formula; space group; case; method; remark; result
V₃Ru₂Fe₂; R3̄m; (0001) surface plane, 5.9 Å thin film; GGA-PBEsol; doubtful; "density of states within about 0.2 eV of the Fermi energy 0.944 states/eV per atom; degree of spin polarisation around EF -20.81 %; largest atomic spin magnetic moment 1.904 μ_B"
HfZr₄CN₄; I4mm; zirconium-site niobium (site 3 of 4), site fraction 1/20; GGA-PBEsol; -; density of states within about 0.4 eV of the Fermi energy 0.284 states/eV per atom
TiSnSSe3; Cm; sheet, 2 layers; rVV10; -; cleavage energy 0.40 J m⁻²
VTa₂NbC₄; R3m; neutral vacancy on the niobium sublattice, cell size N_atoms = 32; GGA-PBEsol; -; density of states within about 0.4 eV of the Fermi energy 0.351 states/eV per atom
Hf₃TaC₂N₂; Cmmm; neutral vacancy on the tantalum sublattice, cell size N_atoms = 32; r²SCAN; -; density of states within about 0.4 eV of the Fermi energy 0.196 states/eV per atom
LaCrS₃; Pnma; (001) surface plane, 6.5 Å thin film; HSE; -; largest atomic spin magnetic moment 3.035 μ_B
Ba₂Ag₆In; P3̄m1; (101̄1) surface plane, 8.2 Å thin film; GGA-PBEsol; -; density of states within about 0.2 eV of the Fermi energy 0.590 states/eV per atom
HfZr₄C₅; I4/mmm; -; HISS; -; density of states within about 0.2 eV of the Fermi energy 0.078 states/eV per atom
Sn₃Pt₂S₈Se₂; P3m1; sulfur-site phosphorus (site 5 of 8), site fraction 1/24; r2SCAN+D3(BJ); -; ΔE_sub 0.93 eV
Au5Zn4Al; P4/mmm; (110) surface, 6.7 Å film; HSE; doubtful: it includes the strain energy of another functional's geometry; surface formation energy 0.76 J m⁻²
Na₄H₄ClF₇; Cm; -; HSE; -; "mean nearest-neighbor distance dNN(F) 1.122 angstrom; mean nearest-neighbor distance dNN(Cl) 1.661 angstrom"
Nb₇Mo; I4/mmm; molybdenum-site tungsten, site fraction 1/4; r²SCAN; -; density of states within about 0.4 eV of the Fermi energy 1.241 states/eV per atom
Ca₃Ni₇Si₂; R3̄m; -; MACE-MPA-0 (machine-learned potential); -; lowest optical phonon frequency at Γ (imaginary shown as negative) 96.48 cm-1
alpha-PbO2-type germania; Pbcn; germanium-site selenium, site fraction 1/8; r²SCAN; -; ΔE_sub 5.23 eV
Mg2RhSi; P63/mmc; (10-10) surface, 3.6 Å film; r²SCAN; -; WF 2.82 eV
Cu₂CdHfS₄; Fmm2; -; HSE; -; effective mass of electrons 0.69 m_0
Ba₅Se₂S₂Te; Cm; -; HSE; -; "crystallographic density Dx 4.723 g/cm³; average nearest-neighbor distance 3.220 angstrom; cell length a 14.79 angstrom; lattice parameter b 6.655 angstrom; lattice parameter c 10.46 angstrom; conventional-cell β 135.0 deg"
Sr₂AgCu₃P₄; C222; copper-site manganese (5-fold site), site fraction 1/9; HSE; -; ΔE_sub 1.12 eV
BeHg₃S₄; P4̄3m; -; SevenNet-0 (machine-learned potential); -; incompressibility 54 GPa
Ag3SiTe4; I-42m; As substituting for Si, 1 in 5; DFT-LDA; -; density of states within about 0.4 eV of the Fermi energy 0.499 states/eV per atom
Na3Ca3AlSb4; P63mc; neutral H interstitial, 44-atom cell; MS2; doubtful; "net μ_spin per cell 0.500 μ_B; largest atomic spin magnetic moment 0.017 μ_B"
Nb₂Co₃Cu; R3̄m; neutral copper on the niobium site, cell size N_atoms = 24; HSE; -; "density of states within about 0.4 eV of the Fermi energy 0.446 states/eV per atom; degree of spin polarisation around EF 12.61 %; net μ_spin per cell 26.32 μ_B; largest atomic spin magnetic moment 2.074 μ_B"
Ti₂TaNbSe₈; Cm; -; HSE; doubtful: it includes the strain energy of another functional's geometry; enthalpy of mixing ΔH_mix from the C2/m end members TiNbSe₄ and TiTaSe₄ -0.976 meV atom⁻¹
Ni3Sn-type MoRh₃; -; -; HISS; -; calculated energy band gap 0.00 eV